Calculated properties

According to PET-MAD-S 1.6 (machine-learned potential), YAg2AlH8 (I-4) has a shear modulus (Hill average) of 10.82 GPa, a Young's modulus (Hill average) of 30.35 GPa, an elastic constant C11 of 67.15 GPa, an elastic constant C12 of 37.43 GPa, an elastic constant C13 of 43.30 GPa and an elastic constant C33 of 90.09 GPa.